## yttrium indium aluminum nitride Y₂InAlN₄ [C2/m]
r2SCAN results
mean distance from the In site to its 6 nearest neighbours: 2.336 Å